Formula & Symmetry & System & Theory & Remark & Result \\
\hline
am-InGaZnO4 with a surface OH concentration of 6.9 per nm² & - & N atom (bonded to 2 C and Sn, and to Ga of the surface; one of 2 alike) of intact adsorbed Sn(NMe2)4, coverage 0.86 per nm² & HSE06 ΔSCF on r2SCAN+rVV10 geometries & not checked against measurements; one small patch, and a learned potential made the glass; the surface is metastable, as it has a lower form; at best metastable, as a reacted form is lower & N 1s XPS peak shift in binding energy, referenced to the N site bonded to 2 C and Sn in the gas-phase TDMASn precursor 0.50 eV \\
methylated amorphous SiO2 (a model of SiOCH), with 2.8 Si-CH3 and 1.4 OH per nm² & - & reaction OH* + BuPO3H2 → O2P(OH)Bu* + H2O (BuPO3H2 = butylphosphonic acid), 1.45 nm² cell & HSE06-D3(BJ)//r2SCAN+rVV10 & r2SCAN+rVV10 missed its lab check on barriers; one patch of a glass that a learned potential made; the slab may have a lower form & activation barrier from the adsorbed state 0.85 eV; ΔETS (vs. separated reactants) -0.50 eV \\
HfO2 (hafnium(IV) oxide) & P21/c & baddeleyite structure, axes a < b < c, β = 100°, in hydrostatic tension & r²SCAN & past the peak, where the crystal may have given way & d(Hf–O) of the most stretched bond at mean linear strain ε = 3.2% 2.622 Å \\
c-elemental silicon & - & diffusion of interstitial nitrogen, path: the lowest for long-range travel, charge -1 & GGA-PBEsol & the same calculation in r2SCAN missed its lab check & lowest principal value of the elastic dipole difference, saddle point minus orientation-averaged ground state (positive = expansive) -17.1 eV; second-largest eigenvalue of the migration dipole tensor P_sad − ⟨Pgs⟩, ground state averaged over its orientations, positive sign for dilation -3.9 eV; maximum eigenvalue of the elastic dipole difference P_saddle − ⟨Pgs⟩, with ⟨ ⟩ the average over orientations (positive = expansive) 7.3 eV \\
SiMeCl3 adsorbed on bare Ru(0001) & - & coverage 0.99 per nm², intact & r2SCAN+rVV10 & this method missed its lab check; at best metastable, as a reacted form is lower in r2SCAN+rVV10 & electronic adsorption energy ΔE_ads, exothermic negative -0.85 eV \\